Crystal, Symmetry, Theory, Result
SrYScTe4, P2/m, r²SCAN+rVV10, dE_g/dP -67.5 meV/GPa; calculated band gap volume deformation potential 2.40 eV; calculated dE_g^dir/d ln V 2.40 eV; bulk modulus B 35.6 GPa
Li2NdTmSe4, "P2/m, No. 10", r²SCAN shifted to the HSE06 gap, n(0) 2.49; ε∞ 6.19; refractive index at a wavelength of 589 nm 2.68; birefringence in the long-wavelength limit 0.118; birefringence (λ = 589 nm) 0.163; optical absorption edge at 1 μm⁻¹ (direct transitions only) 3.15 eV
AuCrSnS3, Cmcm, r²SCAN shifted to the HSE06 gap, n(0) 3.57; ε∞ 12.8; refractive index at a wavelength of 589 nm 3.99; birefringence in the long-wavelength limit 0.127; birefringence (λ = 589 nm) 1.031; optical absorption edge at 1 μm⁻¹ (direct transitions only) 1.45 eV
C10H16AgF6N4P, "C2/c, No. 15", r²SCAN+rVV10, CBM effective mass 1.10 mₑ